{"formula": "V_Si(H)_2 complex in the near-interface region of Si₄O₅N₂ on Si(001)", "case": "3.4 Å from interface 1 on the Si side", "xc": "DFT (r2SCAN)", "remark": "one site in one model; the same calculation in HSE06 missed its lab check", "transition level above valence band of Si (0/-1) [eV]": 0.64}
{"formula": "near-interface P–H complex (P on the Si site) in Si₂N₂O/Si(001)", "case": "3.5 Å from interface 1 on the Si side", "xc": "HISS", "remark": "one site in one model; an unsure charge correction; the same calculation in HSE06 missed its lab check", "transition level above valence band of Si (+2/+1) [eV]": 0.87}